Computed values

When an In dangling bond with two P and one O back bonds near the interface between Al$_{2}$O$_{3}$ and In-terminated InP(001) (0.5 Å into the InP from interface 1, the upper cation-terminated (001) face of InP against Al2O3, total charge +1, reaction: In-H + H in a bond of the channel → bare In + H2) is calculated with HISS (remark: one path at one site in one model; the bonds that change differ from those named; an end point may not be fully relaxed; not checked against measurements), the activation barrier in the forward direction is 1.61 eV, the E$_{a}$,rev is 1.31 eV and the reaction energy is 0.30 eV. We ran r²SCAN+rVV10 on one Hf atom on free-standing monolayer 1H-MoSe2 with two Se vacancies, one in each face and as close as they can be (where it lands) (remark: this method missed its lab check) and found that its atom-to-midplane distance of the sheet is 1.88 Å. When a shorted capacitor of tetragonal (P4mm) PbTiO3 (001) between Pt(001) electrodes (17 cation planes thick, ending in PbO, fcc Pt strained to fit the film, abrupt single-domain model, with Ca in place of all the outermost cations at its top interface, at the bottom electrode) is calculated with PBEsol on r²SCAN+rVV10 geometries (remark: the same calculation in r2SCAN+rVV10 missed its lab check; carriers spilled into the film in r2SCAN+rVV10, so barriers and fields reflect a pinned band edge, not the interface; includes any change in the interface's bonding), the change in electron Schottky barrier height on polarization reversal (P away from minus toward the electrode) is 0.05 eV. We ran ωB97M-V//ωB97X-D3(BJ) on the abstraction reaction SiH(CH$_{3}$)$_{3}$ + OH → SiH(CH$_{2}$)(CH$_{3}$)$_{2}$ + H$_{2}$O in the gas phase and found that its Eckart-barrier tunneling enhancement factor at the highest saddle point at 100 °C is 1.2, its Eckart-barrier tunneling enhancement factor at the highest saddle point at 200 °C is 1.1, its Eckart-barrier tunneling enhancement factor at the highest saddle point at 300 °C is 1.1 and its Eckart-barrier tunneling enhancement factor at the highest saddle point at 400 °C is 1.1. We ran HSE06 on r²SCAN geometries on a Zn atom (bonded to 4 O; 2.89 Å from the defect) at interstitial H (charge -1; as a hydroxyl; nearest metals Zn at 2.3 Å, In at 2.6 Å, In at 2.7 Å, In at 2.8 Å and Ga at 2.9 Å) in low-density a-InGaZnO$_{4}$ model with ρ = 4.75 g·cm⁻³ (remark: such values missed their lab check; a learned potential made the glass; metals trap two of the electrons, and in HSE06 such forms are almost never as stable as charge +1; includes a lasting rearrangement of the glass) and found that its ⁶⁷Zn C_Q is -19.2 MHz. When InAs (F-43m) with 6.25% of the As atoms replaced by Si (1.1×10²¹ cm⁻³) (periodic array of neutral dopants, at the undoped r2SCAN+rVV10 lattice, no spin-orbit coupling) is calculated with r²SCAN (remark: not checked against measurements), the doped-to-undoped band velocity ratio at the Fermi surface, corrected for supercell band folding is 1.03, the spectral weight of the unfolded band at the Fermi surface is 80 %, the relative Si weight in the band's Fermi-surface states is 8.3 % and the contribution of the replaced host atom to the band at the Fermi surface before doping is 4.6 %. We ran HSE06-D3(BJ)//r²SCAN+rVV10 on the reaction O-H* + HfCp(OMe)3 → O-Hf(C5H5)(OMe)2* + MeOH (HfCp(OMe)3 = (cyclopentadienyl)trimethoxohafnium) on amorphous Al$_{2}$O$_{3}$ surface with an OH density of 7.2 nm⁻² (1.11 nm² cell) (remark: not checked against measurements; one patch of a glass that a learned potential made; the slab has a lower form) and found that its reaction energy from the separated reactants to the adsorbed products is -1.95 eV, its overall energy change of reaction from isolated reactants to isolated products is -1.64 eV and its ΔE$_{des}$ (gaseous product) is 0.30 eV. We ran rev-vdW-DF2 on SiH$_{2}$CH$_{2}$CHCH$_{2}$* on the Si-terminated RhSi(011) surface (MnP structure type, axes b < a < c) (remark: this method missed its lab check) and found that its formation energy taking CH$_{4}$(g), SiH$_{4}$(g) and H$_{2}$(g) as reference states is 1.12 eV. When Nb$_{5}$Ga$_{3}$ (I4/mcm) (r2SCAN structure) is calculated with r²SCAN+SOC + Boltzmann transport with a constant mean free path (remark: the same calculation in r2SCAN missed its lab check; may not be converged; so anisotropic that a polycrystal's value can lie far from the mean), the effective carrier density derived from the magnitude of the averaged Hall coefficient at 295 K is 7.85 ×10²² cm⁻³ and the 295 K Hall mobility per nm of MFP is 0.354 cm2/V·s. We ran r²SCAN+rVV10 on a titanium atom occupying a molybdenum lattice site in molybdenite (molybdenum(IV) sulfide) (P6$_{3}$/mmc) and found that its Bader charge of the Ti atom in charge state 0 is 1.67 e, its Bader charge of the Ti atom in charge state -1 is 1.65 e and its Bader charge of the Ti atom in charge state -2 is 1.64 e. When the reaction Me-amd* → CH3NC(CH3)NCH2* + H* on Ru/Si-terminated CsCl-type RuSi(110) (Me-amd: N,N'-dimethylacetamidinate) is calculated with harmonic transition-state theory on RPBE//rev-vdW-DF2, the log10(k$_{1}$/s⁻¹), forward step, T = 200 °C is 1.9, the log10(k$_{1}$/s⁻¹), forward step, T = 300 °C is 3.9, the log10(k$_{1}$/s⁻¹), forward step, T = 400 °C is 5.3 and the log10 of the reverse rate coefficient in s⁻¹ per surface site at 300 °C, for unit coverages of the reacting species is 6.9. We ran ωB97M-V//r²SCAN+rVV10 on the etch step (*Ge)2(*SiH)GeH + HF(g) → (*Ge)2(*SiH)GeF + H2(g) (HF replacing H) on Si$_{0.5}$Ge$_{0.5}$(100)-2×1 capped with one H per dimer atom (1.22 nm² cell) (remark: r2SCAN+rVV10 missed its lab check on barriers; a lower path may exist; one random arrangement of the alloy) and found that its E$_{a}$ from the adsorbed state is 1.69 eV, its transition state energy with respect to the separated reactants is 1.47 eV, its reverse reaction barrier with the products still adsorbed is 1.82 eV and its overall barrier including desorption (largest rise from any state to a later one) is 1.69 eV.